Crystal  System  Functional  Remark  Result
substrate-free HfO2 film 6 cation layers thick, cut parallel to the (010) plane of the non-polar Pbcn crystal  H2O adsorbed on both surfaces at 2 per 25 Å² each, indexed to lattice parameters 4.9, 5.7 and 5.2 Å  r²SCAN+rVV10  not checked against measurements; it may have no barrier to the lower form; only metastable  relative energy (references: bulk monoclinic P21/c and free H2O, 0 K) 94.4 meV per cation; E − E_min (E_min: lowest energy found for this film) 47 meV per cation
free-standing Hf0.5Zr0.5O2 slab (parent phase: polar orthorhombic Pca21, orientation: (010), cation layers: 6)  polar c axis, layer-by-layer Hf/Zr ordering, 3 adsorbed H2O per face per 27 Å² surface unit cell  r²SCAN+rVV10  not checked against measurements  relative energy (references: bulk monoclinic P21/c and free H2O, 0 K) -112.5 meV per cation